Computed values

1. tetragonal V-Mo-Rh compound V₅Mo₄Rh (110) surface (#123), 8.6 Å film: HSE12 vacuum work function 4.7 eV
2. triclinic CaGe₂O₅, Mn replacing Ge (Mn_Ge) (site 3 of 3), 1 in 8: r2SCAN+rVV10 (remark: doubtful: it includes the strain energy of another functional's geometry) substitution energy 0.8 eV
3. monoclinic Fe-Pt-Ni compound Fe₃Pt₄Ni₂ (100) surface (#12), 11.8 Å film: HSE06 magnetic moment per atom 1.5 μB per atom
4. monoclinic Ba₂CoB₂O₆ (100) surface (#12), 12.5 Å film: r2SCAN (remark: not the ground state) IP 3.2 eV
5. monoclinic Pb₅Sn₂S₅Se₂ (#8), neutral Se-on-S antisite defect (Se_S) (site 2 of 5), 42-atom cell: HISS+SOC calculated HOMO-LUMO gap 0.188 eV
6. rhombohedral potassium iridium fluoride (KIrF₆) (#166), (11-20) surface plane, 3.8 Å film: LDA highest spin moment of any atom 1.174 μB
7. triclinic ordered AgIn₀.₅Ga₀.₅Se₀.₅Te₁.₅ (#1): r2SCAN CBM effective mass 0.07 m₀
8. BaCaCdPAs (Cmc21): HSE12s calculated bandgap 1.5 eV
9. tetragonal Ag-Zn-Al compound Ag₁₂Zn₃Al (#123), neutral C interstitial (Cᵢ), 32-atom cell: r2SCAN-L electronic density of states near the Fermi level (within about 0.4 eV) 0.275 states/eV per atom
10. orthorhombic Ag₂Nb₃Se₆Te (#38): MACE-MPA-0 (machine-learned potential) (remark: without LO-TO splitting) maximum zone-center phonon frequency (no LO-TO splitting) 298 cm-1
11. orthorhombic aluminum selenide (Al₂Se₃) (#44), (110) surface plane, 7.3 Å film: BLYP (remark: doubtful: it includes the strain energy of another functional's geometry) surface energy per unit area 0.2 J m⁻²
12. tetragonal Ir-Ni-Zn compound IrNi₄Zn₅ (110) surface (#123), 4.1 Å film: r2SCAN (remark: doubtful: it includes the strain energy of another functional's geometry) surface energy per unit area 1.7 J m⁻²
13. orthorhombic potassium zinc oxide (K₂ZnO₂) (#72): HSE06 calculated largest energy gap near the Fermi level 3.718 eV, calculated HOMO-LUMO gap 3.718 eV
14. trigonal In₂Al₄As₅Sb (#156), Ge replacing Al (Ge_Al) (site 2 of 4), 1 in 16: r2SCAN (remark: doubtful: the moment doesn't fit the electron count, so bands are partly filled on this k-mesh) net spin magnetisation per cell 0.556 μB, highest spin moment of any atom 0.098 μB
15. Ti2NbGe6 (C222), (001) surface, 20.2 Å film: HSEsol electronic density of states near the Fermi level (within about 0.2 eV) 0.391 states/eV per atom
16. Fe7Co5Ni2 (P4/mmm): PET-OMat-S (machine-learned potential) K0 164 GPa
17. Sr2CuGe2O7 (P-421m): r2SCAN magnetic moment per atom 0.1 μB per atom
18. trigonal Zr₂TaSiC₄ (#156), P replacing Si (P_Si), 1 in 4: HSE06 (remark: doubtful: it includes the strain energy of another functional's geometry) substitution energy 1.5 eV
19. Mg-Cu-Al compound Mg₂CuAl, (0001) film, about 13 Å thick (on the ordered crystal's own axes), with Ca for the outermost Mg: LDA electronic density of states near the Fermi level (within about 0.2 eV) 0.486 states/eV per atom
20. α-WP₂, neutral P-on-W antisite defect (P_W), 36-atom cell: HISS (remark: doubtful: the average over energy may be far from the value at the Fermi level itself, and can even change the other way) electronic density of states near the Fermi level (within about 0.4 eV) 0.186 states/eV per atom
21. GeSi4C2 (Cm), neutral Ge interstitial, 42-atom cell: r2SCAN electronic density of states near the Fermi level (within about 0.4 eV) 0.148 states/eV per atom
22. tetragonal ordered NbW₀.₅Mo₀.₅ (110) surface (#123), 9.0 Å film: r2SCAN+rVV10 calculated bandgap 0.0 eV
23. orthorhombic Hf-Ir compound Hf₃Ir₅ (#55): r2SCAN cell parameter a 5.620 angstrom, unit cell dimension b 11.15 angstrom, lattice constant c 4.179 angstrom, density 18.98 g/cm3, average nearest-neighbour interatomic distance 2.731 angstrom, mean interatomic distance between hafnium and its 12 nearest neighbouring atoms 2.876 angstrom
24. triclinic ordered SnS₀.₅Se₁.₅ (#2), sheet, 1 layer: rev-vdW-DF2 ΔEf -0.3 eV per atom
25. Y3Sc2 (C2/c): HSE06 calculated bandgap 0.0 eV
26. CsRbTlSb (Imm2): PBEsol Hill shear modulus 6.87 GPa, VRH-averaged elastic modulus E 17.57 GPa, Voigt-Reuss-Hill Poisson ratio ν_VRH 0.280, speed of sound (longitudinal, polycrystalline) 2.033 km s⁻¹, polycrystalline transverse sound velocity 1.124 km s⁻¹, Debye temperature from elastic constants 107.6 K
27. orthorhombic VWGeSi₃ (#38): MACE-MPA-0 (machine-learned potential) volume per atom 14 Å3/atom
28. Sc4HfAl2 (R-3m), (10-11) surface, 8.2 Å film: SOGGA (remark: doubtful: it includes the strain energy of another functional's geometry) surface energy per unit area 1.7 J m⁻²
29. Cu7Zn (Fm-3m), Ga substituting for Zn, 1 in 4: OFR2 electronic density of states near the Fermi level (within about 0.4 eV) 0.291 states/eV per atom
30. trigonal CrSCl (#156): rVV10 highest spin moment of any atom 2.935 μB, MCA energy (positive for easy-axis anisotropy) 0.020 meV per atom, MAE density (easy axis if positive) 0.163 MJ/m³, orbital contribution to the magnetic moment of the most magnetic element -0.018 μB
31. trigonal Ir-Rh-Co compound Ir₂RhCo₃ (11-20) surface (#156), 7.9 Å film: r2SCAN electronic density of states near the Fermi level (within about 0.2 eV) 1.086 states/eV per atom, DOS spin polarization near EF -20.61 %, highest spin moment of any atom 2.150 μB
32. Zn2CdTe3 (Cmc21), (100) surface, 19.7 Å film: HISS IP 6.0 eV